Calculations on a S atom occupying a N lattice site complexed with a S atom occupying a N lattice site in wurtzite AlN (P6_3mc, no. 186) (charge -1, spin 1/2, about Cs symmetry, nucleus: Al with 4 N at 1.89 to 1.91 Å, 2.64 Å from the atom with the most spin, mean of 2 alike) with DD-PBE0 on HSE06 geometries yield a ²⁷Al quadrupolar coupling constant of 1.34 MHz and a spin-up minus spin-down electron count in the atom's Voronoi cell of 0.113 electrons. With PBEsol on HSE06 geometries, we obtain for a Si atom occupying an Al lattice site complexed with a C atom occupying an O lattice site in alpha-Al2O3 (R-3c, no. 167) (charge +1, spin 1, about C1 symmetry, nucleus: Al with 5 O at 1.81 to 1.99 Å and 1 C at 2.18 Å, 2.18 Å from the atom with the most spin) a ²⁷Al quadrupolar coupling constant of 4.40 MHz and a spin-up minus spin-down electron count in the atom's Voronoi cell of 0.070 electrons.